DFT results

EAM (force field) predicts that intermetallic Co<sub>2</sub>Pt<sub>2</sub>Ni<sub>3</sub> [R3m, rhombohedral] has a Voigt–Reuss–Hill shear modulus of 58.27 GPa, a Hill-averaged Young's modulus of 158.1 GPa, a stiffness matrix element C11 of 282.9 GPa, a stiffness matrix element C12 of 150.5 GPa, a stiffness matrix element C13 of 126.2 GPa and a stiffness matrix element C33 of 283.8 GPa.